When Ni2Cu3 (space group C2/m) is calculated with DFT (PBEsol) (remark: doubtful), the N(E) within ~0.2 eV of E_F is 0.745 states/eV per atom.

We ran DFT (PBE) on a (10-10)-oriented surface of NiAs-type scandium monotelluride (7.0 Å film) and found that its N(E) within ~0.2 eV of E_F is 0.674 states/eV per atom.

When a (11-20)-oriented surface of LaNi2Si (space group R-3m, rhombohedral) (8.0 Å film) is calculated with DFT-LDA, the N(E) within ~0.2 eV of E_F is 0.797 states/eV per atom.

When AuInSeTe (space group R3m) is calculated with rev-vdW-DF2 (remark: doubtful), the N(E) within ~0.2 eV of E_F is 0.242 states/eV per atom and the Fermi velocity averaged over the Fermi surface is 4.300 10⁵ m/s.

When a (010)-oriented surface of CoGe2Ni (space group Pmc2_1, orthorhombic) (5.9 Å film) is calculated with DFT (PBEsol), the N(E) within ~0.2 eV of E_F is 0.457 states/eV per atom.

We ran DFT (PBE) on a (110)-oriented surface of HfTi2 (space group C2/m, monoclinic) (8.8 Å film) and found that its N(E) within ~0.2 eV of E_F is 1.361 states/eV per atom.

We ran DFT (PBE) on the (11-20) surface of delta-WN (space group P-6m2) (8.6 Å film) and found that its N(E) within ~0.2 eV of E_F is 0.545 states/eV per atom.

We ran DFT-LDA on a 2D form of copper(I) gallium oxide (space group R3m, rhombohedral) (1 layer) and found that its N(E) within ~0.2 eV of E_F is 0.365 states/eV per atom.

When the (0001) surface of Au2Cu (space group P-3m1) (6.7 Å film) is calculated with WC (remark: doubtful), the N(E) within ~0.2 eV of E_F is 0.332 states/eV per atom.

When a (001)-oriented surface of GeSiW (space group Cmcm, orthorhombic) (9.2 Å film) is calculated with DFT (PBEsol), the N(E) within ~0.2 eV of E_F is 0.625 states/eV per atom.

When AsIn2N (space group P3m1, trigonal) is calculated with DFT (r2SCAN), the N(E) within ~0.2 eV of E_F is 0.152 states/eV per atom and the Fermi velocity averaged over the Fermi surface is 3.624 10⁵ m/s.

When a (100)-oriented surface of bismuth arsenide (space group C2/m, monoclinic) (14.4 Å film) is calculated with DFT (PBE), the N(E) within ~0.2 eV of E_F is 0.158 states/eV per atom.

When a (11-20)-oriented surface of PdZn (space group R-3m, rhombohedral) (5.7 Å film) is calculated with DFT-LDA, the N(E) within ~0.2 eV of E_F is 0.459 states/eV per atom.

We ran DFT (r2SCAN) on a (11-20)-oriented surface of Sc2Si3Y2 (space group P-6m2, hexagonal) (7.1 Å film) and found that its N(E) within ~0.2 eV of E_F is 0.744 states/eV per atom.

When bunsenite (nickel monoxide) is calculated with DFT (PBEsol) (remark: not the ground state; doubtful), the N(E) within ~0.2 eV of E_F is 0.781 states/eV per atom, the Fermi velocity averaged over the Fermi surface is 3.392 10⁵ m/s and the largest single-site spin moment (m_max) is 1.191 μB. As measured, it has an ordered moment of 2 μB (rock salt, for Ni).

We ran optB86b-vdW on MoReS2Te2 (space group Cm, monoclinic) and found that its N(E) within ~0.2 eV of E_F is 0.416 states/eV per atom.